Formula  Case  Theory  Remark  Result
gas-phase dissociation SnEt3Cl⁺ → SnEt2Cl⁺ + C2H5  -  ωB97M-V//ωB97X-D3(BJ)  not checked against measurements  dissociation energy at 0 K 1.06 eV
C$_2$H$_2$ adsorbed on the clean α-Al$_2$O$_3$(0001) surface  intact molecule, surface coverage 0.73 nm^-2  r2SCAN+rVV10  -  adsorption energy (negative if bound) -1.08 eV